First-principles data

[PBEsol] rhombohedral BaPdInGa intermetallic (R3m, No. 160): bulk modulus = 53 GPa
[r2SCAN+D3(BJ)] La2Sc2InN5 (R3m): formation energy = -1.39 eV/atom